Computed values

## titanium nitride Ti₂N (P4₂/mnm, no. 136), iodine trapped by the titanium vacancy
r2SCAN+rVV10 on rescaled r2SCAN geometries results
remark: not checked against measurements; the lowest interstitial has a host atom off its site, which may take a high barrier to reach; in the undisturbed crystal it would dissolve less, bind to vacancies more strongly and perhaps move faster; the small cell strains the interstitial, raising its energy
log10 of the vacancies per host atom needed to trap half of the I (100 °C): -75.4
log10 of the vacancies per host atom needed to trap half of the I (400 °C): -42.0
log10 of the vacancies per host atom needed to trap half of the I (800 °C): -26.5